Compound; Symmetry; Case; Functional; Remark; Result
Ti12ZnGa3; P4/mmm; gallium-site germanium (site 2 of 2), 1/6 substitution; GGA-PBEsol; -; substitutional energy -0.4 eV
Ir3RhAl4 (100); I4/mmm; film 10.6 angstroms in thickness; GGA-PBEsol; -; surface formation energy 2.1 J/m^2
CdZn3S3Se; Pma2; Al substituting for Cd, 1 in 4; HSE; -; "theoretical width of the largest electronic gap close to E_F 2.588 eV; theoretical HOMO-LUMO energy gap ΔE_HL 0.000 eV"
In4Al3P2As5; P1; neutral vacant phosphorus site (next to 3 Al and 1 In), 28 atoms/cell; r2SCAN+D3(BJ); doubtful; "net magnetic moment of the simulation cell (spin only) 0.333 Bohr magnetons; maximum atom-resolved spin moment 0.041 Bohr magnetons"
IrPTe; P21/c; (001) surface, 12.1 Å film; TPSS; doubtful: it includes the strain energy of another functional's geometry; surface formation energy 1.0 J/m^2
Sb3Se4; C2/m; -; PET-MAD-S 1.6 (machine-learned potential); doubtful: it includes the strain energy of another functional's geometry; E_f -0.1 eV atom⁻¹
Y6Sb2AsTe3; P-1; -; HISS; -; DOS within ~0.4 eV of E_F 0.300 states/eV per atom
CaScSe2; -; (100) slab, approximately 8 Å thick, {110} in cubic notation, with magnesium replacing the outermost calcium; HSE; -; work function Φ 3.5 eV
Cu2P (111); Fm-3m; film 12.5 angstroms in thickness; TM; -; DOS within ~0.2 eV of E_F 0.445 states/eV per atom
Sc3Ru2Ni (110); P4/mmm; film 6.7 angstroms in thickness; GGA-PBEsol; -; DOS within ~0.2 eV of E_F 0.827 states/eV per atom
CuAsO4; I41md; -; r2SCAN+D3(BJ); doubtful: it includes the strain energy of another functional's geometry; E_f -1.0 eV atom⁻¹
Sc3Ni2Ga (101); P4/mmm; film 12.0 angstroms in thickness; LDA; doubtful: it includes the strain energy of another functional's geometry; surface formation energy 1.9 J/m^2
niobium oxide arsenate (100); P4/n; film 13.2 angstroms in thickness; r²SCAN; -; valence band maximum below the vacuum level 8.3 eV
Sc2IrNi2Pt; C2/m; -; SOGGA; -; theoretical electronic band gap 0.0 eV
Fe4CoPd2Ni; P4mm; -; GGA-PBEsol; -; volume 12 A^3/atom
Ta3TiC2Sn2; P3m1; neutral tantalum self-interstitial, 32 atoms/cell; v2-sregTM; -; DOS within ~0.4 eV of E_F 0.510 states/eV per atom
NbWGe2Si2; P4mm; -; GGA-PBEsol; -; DOS within ~0.4 eV of E_F 0.270 states/eV per atom
MgAl2Se4; I-4; selenium-site iodine, 1/20 substitution; HSE; -; "theoretical width of the largest electronic gap close to E_F 3.467 eV; theoretical HOMO-LUMO energy gap ΔE_HL 0.000 eV"
TaNb4Mn5; P4/mmm; -; PET-OMat-S (machine-learned potential); -; "C44 69.46 GPa; VRH Poisson's ratio 0.311; longitudinal sound velocity v_l (polycrystalline) 5.932 km/s; polycrystalline transverse sound velocity 3.105 km/s; Debye temperature Θ_D from the average sound velocity 424.5 K"
Hf3Ni4Si2; P31m; neutral vacant nickel site (9-fold site), 27 atoms/cell; GGA-PBEsol; -; DOS within ~0.4 eV of E_F 0.681 states/eV per atom
TiVRhGa (110); F-43m; film 4.3 angstroms in thickness; HSE; -; net magnetic moment μ 0.8 μB/atom
MgNiIn5; P4/mmm; Ag substituting for Mg, 1 in 4; MS-B86bl; -; DOS within ~0.4 eV of E_F 0.433 states/eV per atom
Zr6MnSn2; P-62m; neutral vacant zirconium site (14-fold site), 27-atom cell, chemical potentials of the pure elements; r²SCAN; -; formation enthalpy 3.0 eV
Ta3Mo4Cr (110); P4/mmm; film 6.7 angstroms in thickness; GGA-PBEsol; -; DOS within ~0.2 eV of E_F 1.061 states/eV per atom